Calculated properties

We ran GGA-PBEsol on MnFe4Ni3 in C2, no. 5 (remark: doubtful) and found that its net moment is 0.85 μB/atom.